Task: estimate the DFT (r2SCAN) result for Os₂Ge₃ (space group P4̄c2, #116).
Answer: calculated density 12.82 g/cm3, signed distance to the hull of all other phases (positive above) 11 meV/atom and cohesive energy per atom 5.62 eV per atom
Experiment gives Os2Ge3 (orthorhombic, Ru2Si3 type, Pbcn) a density of 12.82 g/cm³.

Q: What does DFT (r2SCAN) give for Ca₂BiF (space group P2₁/c, #14)?
A: The calculated density is 4.86 g/cm3, the signed distance to the hull of all other phases (positive above) is 14 meV/atom and the cohesive energy per atom is 4.08 eV per atom.

Task: estimate the DFT (r2SCAN) result for SrAu3Al3 (space group Pmmn).
Answer: calculated density 9.16 g/cm3, signed distance to the hull of all other phases (positive above) 16 meV/atom, cohesive energy per atom 3.89 eV per atom and electronic density of states at the Fermi level N(EF) 0.28 per eV per atom

Q: What does DFT (r2SCAN) give for ScCrOTe₂ (space group P1̄, #2)?
A: The calculated density is 5.60 g/cm3, the signed distance to the hull of all other phases (positive above) is 139 meV/atom and the cohesive energy per atom is 4.60 eV per atom.

Q: What does DFT (r2SCAN) give for ordered Mg₀.₇₅Hg₀.₂₅O (space group Cm, #8)?
A: The calculated density is 5.33 g/cm3, the signed distance to the hull of all other phases (positive above) is 165 meV/atom and the cohesive energy per atom is 4.29 eV per atom.

Q: What does DFT (r2SCAN) give for half-Heusler MnCoSb?
A: The calculated density is 7.83 g/cm3, the signed distance to the hull of all other phases (positive above) is 50 meV/atom, the cohesive energy per atom is 3.62 eV per atom and the electronic density of states at the Fermi level N(EF) is 0.68 per eV per atom.

Q: What does DFT (r2SCAN) give for Sr₅P₈ (space group C2/m, #12)?
A: The calculated density is 3.38 g/cm3, the signed distance to the hull of all other phases (positive above) is 1 meV/atom and the cohesive energy per atom is 3.83 eV per atom.

Q: What does DFT (r2SCAN) give for Co3B (space group Pnma)?
A: The calculated density is 8.43 g/cm3, the signed distance to the hull of all other phases (positive above) is 36 meV/atom, the cohesive energy per atom is 5.20 eV per atom and the electronic density of states at the Fermi level N(EF) is 0.78 per eV per atom.
In the lab, Co3B (Pnma) shows a density of 8.13 g/cm³ (orthorhombic).

Q: What does DFT (r2SCAN) give for HgAs₂O₆ (space group P3̄1m, #162)?
A: The calculated density is 7.15 g/cm3, the signed distance to the hull of all other phases (positive above) is -60 meV/atom and the cohesive energy per atom is 3.69 eV per atom.

Q: What does DFT (r2SCAN) give for HfRhP (space group Pnma, #62)?
A: The calculated density is 11.57 g/cm3, the signed distance to the hull of all other phases (positive above) is -164 meV/atom, the cohesive energy per atom is 6.38 eV per atom and the electronic density of states at the Fermi level N(EF) is 0.06 per eV per atom.

Task: estimate the DFT (r2SCAN) result for defect chalcopyrite CdIn₂Te₄.
Answer: calculated density 5.56 g/cm3, signed distance to the hull of all other phases (positive above) -18 meV/atom and cohesive energy per atom 2.65 eV per atom
Experiment gives it a density of 5.9 g/cm³ (defect chalcopyrite).

Task: estimate the rev-vdW-DF2 result for Cs₂AgSbCl₆ double perovskite (space group Fm3̄m, #225).
Answer: calculated density 3.87 g/cm3 and signed distance to the hull of all other phases (positive above) -9 meV/atom